DFT results

Formula	Space group	measured	Theory	Refractive index	Birefringence
KTh$_2$N$_3$	Immm	-	PBEsol, of the electrons alone, at long wavelengths	2.763	0.243
lithium rhenate(VII)	C2/m	-	r2SCAN, of the electrons alone, at long wavelengths	1.680	0.016
BiSbS3	R3m	-	r2SCAN, of the electrons alone, at long wavelengths	3.490	1.227
BeCN$_2$	Cmc2$_1$	-	r2SCAN, of the electrons alone, at long wavelengths	2.249	0.756
Ca$_2$SnGeTe$_4$	Cm	-	r2SCAN, of the electrons alone, at long wavelengths	3.750	0.634
Ba$_2$MgF$_6$	P$\bar{3}$m1	-	r2SCAN, of the electrons alone, at long wavelengths	1.567	0.005
Y2(CN2)3	C2/m	-	r2SCAN, of the electrons alone	1.862	0.606
CsNaAc$_2$O$_4$	P3m1	-	PBEsol, of the electrons alone, at long wavelengths	1.995	0.135
LaMgCuP$_2$	P3m1	-	r2SCAN, of the electrons alone, at long wavelengths	3.469	0.038
fergusonite yttrium orthoniobate	C2/c	-	r2SCAN, of the electrons alone, at long wavelengths	2.113	0.113
NaNbMoO$_6$	Cm	-	r2SCAN, of the electrons alone, at long wavelengths	1.950	0.311
Li$_2$InSbS$_4$	P2/c	-	r2SCAN, of the electrons alone, at long wavelengths	3.346	0.603
BaSbO$_3$	R$\bar{3}$	-	r2SCAN, of the electrons alone, at long wavelengths	2.444	0.017
cesium fluoborate	I4/mcm	CsBF4 (orthorhombic, Pnma): refractive index 1.35 (at 589.6 nm)	r2SCAN, of the electrons alone, at long wavelengths	1.369	0.003
defect chalcopyrite zinc aluminum selenide	-	-	r2SCAN, of the electrons alone	2.376	0.005
Y$_2$PtSe$_2$	P$\bar{3}$m1	-	r2SCAN, of the electrons alone, at long wavelengths	2.993	0.678
Sm3AgSnS7	P63	-	r2SCAN, of the electrons alone, at long wavelengths	2.670	0.006
cesium orthophosphate	Imm2	-	r2SCAN, of the electrons alone, at long wavelengths	1.646	0.016
In$_2$GaAlP$_4$	Pc	-	r2SCAN, of the electrons alone, at long wavelengths	2.971	0.061
O3-NaScO$_2$	-	-	r2SCAN, of the electrons alone, at long wavelengths	1.886	0.251
Sm$_3$TaO$_7$	Ama2	-	r2SCAN, of the electrons alone, at long wavelengths	2.083	0.034
TiTaN$_3$	R3c	-	r2SCAN, of the electrons alone, at long wavelengths	3.647	0.426
NaAlSi3O8	C2	NaAlSi3O8 (albite, P-1): refractive index 1.529 (average), size of the birefringence 0.008 (single crystal, at 589 nm, maximum birefringence)	r2SCAN, of the electrons alone, at long wavelengths	1.483	0.013
KAg$_2$PS$_4$	I$\bar{4}$2m	-	r2SCAN, of the electrons alone, at long wavelengths	2.314	0.149